{"compound": "otherwise hydrogen-terminated Si(110) surface", "system": "band of the Si-H stretch of SiH bonded to three Si (4 modes per cell) beside the reacting site before the step GaCl3(g) → GaCl2* + Cl* (at two bonded surface atoms (bare Si and bare Si)), cell covering 1.3 square nanometres", "method": "DFT-PBEsol", "remark": "not checked against measurements", "IR intensity per cell with the field normal to the surface [km/mol]": 30}
{"compound": "β-Si3N4(0001) surface terminated with 6.0 NH2 and 6.0 NH per nm²", "system": "band of the Si-N stretch of NH2 bonded to Si (2 modes per cell) at the reacting site after the step N-H* + Si(nPr)Cl3 → N-Si(nPr)Cl2* + HCl, cell covering 1.5 square nanometres", "method": "DFT-PBEsol", "remark": "not checked against measurements; the product may have lower forms; rough, from few k-points", "I_IR per cell (in-plane, x + y) [km/mol]": 260}
{"compound": "α-quartz SiO2(10-10) with a vicinal OH density of 7.6 per nm²", "system": "band of the Si-O stretch of OH bonded to Si (one mode per cell) at the reacting site before the step O-H* + SiMe3(NMe2) → O-SiMe3* + HNMe2, cell covering 1.3 square nanometres", "method": "HSE06-D3(BJ)", "remark": "not checked against measurements; less sure, as it couples to atoms that were held", "IR intensity per cell with the field normal to the surface [km/mol]": 47}
{"compound": "adsorbate-free Ru(0001)", "system": "band of the in-plane vibration of H bonded to three Ru (the higher in wavenumber of 2 such; one mode per cell) at the reacting site before the step NMe2* + H* → HNMe2 (earlier: HNMe2 dissociates at a bond to H), cell covering 1.0 square nanometres", "method": "DFT-PBEsol", "remark": "not checked against measurements", "IR intensity per cell with the field normal to the surface [km/mol]": 0.2}